Simulation summary

At the AM05 level, TiAl in Pmma shows a density of states within about 0.2 eV of the Fermi level of 1.087 states/eV per atom. At the DFT-r2SCAN level, a P-on-Te substitution (P_Te) in Cd₂HgSeTe₂ in C2, no. 5 (on 1 of 8 sublattice sites) shows a calculated widest gap near the Fermi level of 0.578 eV and a calculated gap between filled and empty levels of 0.000 eV. According to DFT-r2SCAN, NiPdSi in P-62m has a volume of 12.6 Å³/atom. According to DFT-PBEsol, Cr substituting for V in a sheet of VPdTe4 (1 in 6) has a lattice constant a of 3.653 Å, a lattice constant b of 6.152 Å, a height between the outermost atoms of 3.873 Å, a mean distance from the doped site to its 6 nearest neighbours of 2.629 Å and a change in area per atom of 0.211 %.